Simulation summary

IGZO (InGaZnO₄) in P2/m, complex formed by a substitutional N impurity at the O site and a substitutional N impurity at the O site, Ga and Zn ordered in rows, charge +1, spin 1/2, on the O site with 2 Ga and 2 Zn at a mean 1.99 Å and the O site with 2 Ga and 2 Zn at a mean 1.99 Å, about C2h symmetry, nucleus: Ga with 5 O at 1.88 to 2.16 Å, 3.55 Å from the atom with the most spin, mean of 4 alike by hybrid DFT (HSE06) → net spin on the atom (in its Voronoi cell) 0.000 electrons
monoclinic HfO2 in P21/c, La on Hf's site next to Nb on Hf's site, charge -1, spin 1/2, about C1 symmetry, nucleus: Hf with 7 O at 2.04 to 2.25 Å, 3.51 Å from the atom with the most spin by DD-PBE0 on HSE06 geometries → net spin on the atom (in its Voronoi cell) 0.001 electrons
zinc-blende Si₀.₅Ge₀.₅, complex formed by a substitutional Sn impurity at the Ge site and a Si vacancy, an ordered alloy, charge 0, spin 1, about C3v symmetry, nucleus: Ge with 4 Si at 2.40 to 2.44 Å, 4.04 Å from the atom with the most spin, mean of 3 alike by PBEsol on HSE06 geometries (remark: the ground state is unsure; probably depends on the cell's size) → net spin on the atom (in its Voronoi cell) 0.018 electrons
4H-silicon carbide, complex formed by a substitutional As impurity at the Si site and a substitutional B impurity at the C site, 4H polytype, charge +1, spin 1/2, on the quasi-cubic site of C and the quasi-cubic site of Si, about C1 symmetry, nucleus: Si with 4 C at 1.88 to 1.91 Å, 4.77 Å from the atom with the most spin by hybrid DFT (HSE06) (remark: probably depends on the cell's size) → net spin on the atom (in its Voronoi cell) 0.013 electrons, net s spin on the atom (in its PAW sphere) -0.001 electrons, net p spin on the atom (in its PAW sphere) 0.008 electrons, net d spin on the atom (in its PAW sphere) 0.006 electrons
B1 magnesium oxide, complex formed by a substitutional N impurity at the O site and an O vacancy, charge +2, spin 1/2, about C2 symmetry, nucleus: Mg with 5 O at 2.08 to 2.13 Å and 1 N at 2.22 Å, 2.22 Å from the atom with the most spin, mean of 2 alike by r2SCAN on HSE06 geometries → net spin on the atom (in its Voronoi cell) -0.004 electrons
carbon (C) in Fd3̄m, complex formed by a substitutional As dopant and a C self-interstitial, charge +2, spin 1/2, about Cs symmetry, nucleus: C with 3 C at 1.31 to 1.40 Å, part of the defect, 1.31 Å from the atom with the most spin by r2SCAN on HSE06 geometries → net spin on the atom (in its Voronoi cell) -0.013 electrons
ZB gallium arsenide, complex formed by antisite Ga on the As sublattice and interstitial H, charge 0, spin 1/2, about Cs symmetry, nucleus: Ga with 4 As at 2.45 to 2.46 Å, 6.08 Å from the atom with the most spin by r2SCAN on HSE06 geometries → net spin on the atom (in its Voronoi cell) 0.022 electrons
hafnium silicate (HfSiO₄) in I4₁/amd, complex formed by a substitutional Al impurity at the Si site and a substitutional N impurity at the O site, charge +1, spin 1/2, about C1 symmetry, nucleus: Hf with 7 O at 2.01 to 2.43 Å and 1 N at 2.15 Å, 2.15 Å from the atom with the most spin by PBEsol on HSE06 geometries (remark: this charge is never the stable one) → net spin on the atom (in its Voronoi cell) -0.006 electrons
alpha-quartz silica in P3₂21, complex formed by a substitutional C impurity at the Si site and a substitutional S impurity at the O site, charge -1, spin 1/2, about C1 symmetry, nucleus: Si with 4 O at 1.60 to 1.62 Å, 2.92 Å from the atom with the most spin by DD-PBE0 on HSE06 geometries (remark: a lower, rearranged state exists) → net spin on the atom (in its Voronoi cell) 0.015 electrons
zinc-blende gallium phosphide in F4̄3m, complex formed by a substitutional O impurity at the P site and a substitutional Si impurity at the Ga site, charge -1, spin 1/2, about C1 symmetry, nucleus: Ga with 4 P at 2.37 to 2.39 Å, 4.25 Å from the atom with the most spin by r2SCAN on HSE06 geometries (remark: this charge is never the stable one) → net spin on the atom (in its Voronoi cell) 0.030 electrons
tetragonal rutile tin dioxide, substitutional Ru impurity at the Sn site, charge 0, spin 1, about D2h symmetry, nucleus: Sn with 6 O at 2.05 to 2.10 Å, 3.7 Å from the atom with the most spin, mean of 4 alike by hybrid DFT (HSE06) → net spin on the atom (in its Voronoi cell) 0.003 electrons, net s spin on the atom (in its PAW sphere) 0.001 electrons, net p spin on the atom (in its PAW sphere) 0.001 electrons, net d spin on the atom (in its PAW sphere) 0.002 electrons
Si2N2O in Cmc21, F on O's site next to P on Si's site, charge -1, spin 1/2, about C1 symmetry, nucleus: Si with 1 O at 1.62 Å, 3 N at 1.71 to 1.74 Å and 1 P at 2.49 Å, 2.49 Å from the atom with the most spin by PBEsol on HSE06 geometries (remark: this charge is never the stable one) → net spin on the atom (in its Voronoi cell) 0.088 electrons
ordered Hf₀.₅Zr₀.₅O₂ in Pc, substitutional Cr impurity at the Hf site, polar orthorhombic phase, Hf and Zr in alternate (001) planes, charge -2, spin 2, about C1 symmetry, nucleus: Hf with 7 O at 2.04 to 2.29 Å, 3.69 Å from the atom with the most spin by r2SCAN on HSE06 geometries → net spin on the atom (in its Voronoi cell) 0.007 electrons
zinc-blende indium phosphide, complex formed by a substitutional Se impurity at the P site and a P vacancy, charge +1, spin 1/2, about C1 symmetry, nucleus: P with 4 In at 2.55 to 2.56 Å, 2.55 Å from the atom with the most spin by hybrid DFT (HSE06) (remark: this charge is never the stable one) → net spin on the atom (in its Voronoi cell) 0.071 electrons, net s spin on the atom (in its PAW sphere) 0.007 electrons, net p spin on the atom (in its PAW sphere) 0.034 electrons, net d spin on the atom (in its PAW sphere) 0.001 electrons
diamond cubic silicon in Fd3̄m, complex formed by a monovacancy and interstitial Li, charge +1, spin 1, about C3v symmetry, nucleus: Si with 3 Si at 2.35 to 2.36 Å, 3.93 Å from the atom with the most spin by hybrid DFT (HSE06) → net spin on the atom (in its Voronoi cell) -0.165 electrons, net s spin on the atom (in its PAW sphere) -0.006 electrons, net p spin on the atom (in its PAW sphere) -0.062 electrons, net d spin on the atom (in its PAW sphere) 0.002 electrons
A-type lanthanum oxide, complex formed by a substitutional Ge impurity at the La site and a substitutional Ge impurity at the La site, charge +1, spin 1/2, about C1 symmetry, nucleus: La with 7 O at 2.31 to 3.03 Å, 4.89 Å from the atom with the most spin by r2SCAN on HSE06 geometries (remark: this charge is never the stable one) → net spin on the atom (in its Voronoi cell) 0.005 electrons
hexagonal gallium nitride, complex formed by a substitutional Sn impurity at the Ga site and interstitial F, charge +1, spin 1/2, about C1 symmetry, nucleus: F with 1 Ga at 1.90 Å, 1 N at 2.16 Å and 1 Sn at 2.23 Å, part of the defect, 2.16 Å from the atom with the most spin by r2SCAN on HSE06 geometries → net spin on the atom (in its Voronoi cell) 0.063 electrons
wurtzite aluminum nitride, complex formed by a substitutional Be impurity at the Al site and a substitutional Si impurity at the Al site, charge +1, spin 1/2, about Cs symmetry, nucleus: Si with 4 N at 1.77 to 1.78 Å, part of the defect, 4.97 Å from the atom with the most spin by r2SCAN on HSE06 geometries → net spin on the atom (in its Voronoi cell) 0.001 electrons
h-BN in P63/mmc, Si on B's site next to a vacancy of N, at the measured lattice, charge -1, spin 1/2, about C2 symmetry, nucleus: Si with 2 N at 1.85 to 1.86 Å and 2 B at 1.96 to 1.97 Å, part of the defect and with the most spin by r2SCAN on HSE06 geometries → net spin on the atom (in its Voronoi cell) 0.374 electrons
diamond-cubic germanium in Fd3̄m, substitutional Ta dopant, at the measured lattice, charge -1, spin 1, about Td symmetry, nucleus: Ta with 4 Ge at 2.52 Å, part of the defect and with the most spin by PBEsol on HSE06 geometries → net spin on the atom (in its Voronoi cell) 1.216 electrons
monoclinic zirconia, complex formed by a substitutional Mg impurity at the Zr site and a substitutional Nb impurity at the Zr site, charge -2, spin 1/2, about C1 symmetry, nucleus: Nb with 7 O at 1.99 to 2.28 Å, part of the defect and with the most spin by PBEsol on HSE06 geometries → net spin on the atom (in its Voronoi cell) 0.636 electrons
alpha-Al2O3 in R-3c, Nb on Al's site, charge 0, spin 1, about C3 symmetry, nucleus: Nb with 6 O at 2.04 to 2.13 Å, part of the defect and with the most spin by DD-PBE0 on HSE06 geometries → net spin on the atom (in its Voronoi cell) 1.519 electrons
zirconium silicate (ZrSiO₄) in I4₁/amd, complex formed by a substitutional F impurity at the O site and a substitutional P impurity at the Si site, charge -1, spin 1/2, about C1 symmetry, nucleus: Zr with 1 F at 2.10 Å and 7 O at 2.17 to 2.33 Å, 3.47 Å from the atom with the most spin by DD-PBE0 on HSE06 geometries (remark: this charge is never the stable one) → net spin on the atom (in its Voronoi cell) 0.251 electrons